First-principles data

Task: estimate the DFT-r2SCAN result for La₂Pd₃Ga₅ [Ibam].
Answer: enthalpy of formation -0.85 eV atom⁻¹

Task: estimate the r2SCAN+U result for Ni₃Fe₂V(PO₄)₆ [R3].
Answer: enthalpy of formation -2.05 eV atom⁻¹